Simulation summary

Within r2SCAN+rVV10, a metal-ferroelectric-metal stack of (001)-oriented P4mm BaTiO3 and Pt(001) electrodes at zero bias (17 cation planes (BaO termination), fcc Pt in-plane strained to match the film, abrupt single-domain, top-side terminal cations entirely replaced by Pb, P up with the top interface on its head side) (remark: not checked against measurements) is found to have an out-of-plane zero-field polarization of the structure in the film's middle of 32.9 μC/cm², an electric displacement field in the film's middle of 32.8 μC/cm², an out-of-plane strain in the film's middle (relative to the bulk at the same in-plane lattice) of -0.3 % and a mean out-of-plane polar cation-anion offset in the bulk of 0.14 Å.

a wurtzite Al0.67Sc0.33N(0001) capacitor with short-circuited Mo(110) electrodes (8 cation planes thick, ordered alloy with zigzag chains of the rarer cation, at +1% biaxial strain, bcc Mo strained to fit the film, abrupt single-domain model) was studied in r2SCAN+rVV10 (remark: not checked against measurements), where its out-of-plane zero-field polarization of the structure in the film's middle (counted from the layered hexagonal structure) equals 101.8 μC/cm², its electric displacement field in the film's middle equals 102.7 μC/cm², its out-of-plane strain in the film's middle (relative to the bulk at the same in-plane lattice) equals 0.4 % and its mean out-of-plane polar cation-anion offset in the bulk equals 0.47 Å.

a shorted capacitor of wurtzite ZnO (0001) between RuAl(110) electrodes (8 cation planes thick, CsCl-type RuAl strained to fit the film, abrupt single-domain model) was studied in r2SCAN+rVV10 (remark: not checked against measurements; the electrode is strained by up to 6.2%; an electrode reconstructed; carriers spilled into the film in r2SCAN+rVV10, so barriers and fields reflect a pinned band edge, not the interface), where its out-of-plane zero-field polarization of the structure in the film's middle (counted from the layered hexagonal structure) equals 88.3 μC/cm² and its electric displacement field in the film's middle equals 91.3 μC/cm².

a PbTiO3(001) thin-film capacitor (polar tetragonal P4mm phase) with Co-terminated CoAl(001) electrodes at zero bias (short circuit) (16 cation layers, TiO2 below, PbO above, CsCl-type CoAl lattice-matched to the film, abrupt interfaces, monodomain, polarization oriented toward the top interface) was studied in r2SCAN+rVV10 (remark: not checked against measurements; carriers spilled into the film in r2SCAN+rVV10, so barriers and fields reflect a pinned band edge, not the interface), where its out-of-plane zero-field polarization of the structure in the film's middle equals 73.8 μC/cm² and its electric displacement field in the film's middle equals 71.7 μC/cm².

a shorted capacitor of tetragonal (P4mm) PbTiO3 (001) on SrO-ended SrRuO3(001) and under SrO-ended SrMoO3(001) (17 cation planes thick, ending in TiO2, cubic perovskite SrRuO3 and cubic perovskite SrMoO3 strained to fit the film, abrupt single-domain model, polarized away from the top interface, reached by spontaneous reversal from the opposite polarity) was studied in r2SCAN+rVV10 (remark: not checked against measurements; carriers spilled into the film in r2SCAN+rVV10, so barriers and fields reflect a pinned band edge, not the interface), where its out-of-plane zero-field polarization of the structure in the film's middle equals 69.0 μC/cm² and its electric displacement field in the film's middle equals 67.0 μC/cm².

(001)-oriented polar orthorhombic ZrO2 (space group Pca2_1) between short-circuited (110)-oriented molybdenum electrodes (8 cation planes thick, bcc Mo strained to fit the film, abrupt single-domain model, polarization counted from cubic fluorite, with 1/2 O removed and 1/2 F added for each outermost cation at its top interface, polarized away from the top interface) was studied in r2SCAN+rVV10 (remark: not checked against measurements), where its out-of-plane zero-field polarization of the structure in the film's middle (counted from cubic fluorite) equals 53.7 μC/cm², its electric displacement field in the film's middle equals 53.8 μC/cm², its out-of-plane strain in the film's middle (relative to the bulk at the same in-plane lattice) equals -0.1 % and its mean out-of-plane polar cation-anion offset in the bulk equals 0.29 Å.

the TiN/Al0.67Sc0.33N/TiN stack in short circuit ((0001)-oriented wurtzite film, Ti-terminated (111) electrodes) (8 cation planes thick, ordered alloy with zigzag chains of the rarer cation, rock-salt TiN strained to fit the film, single domain, with Si in place of all the outermost cations at its top interface, polarized toward the top interface) was studied in r2SCAN+rVV10 (remark: not checked against measurements; the electrode is strained by up to 5.6%), where its out-of-plane zero-field polarization of the structure in the film's middle (counted from the layered hexagonal structure) equals 113.4 μC/cm², its electric displacement field in the film's middle equals 117.0 μC/cm² and its out-of-plane strain in the film's middle (relative to the bulk at the same in-plane lattice) equals 0.4 %.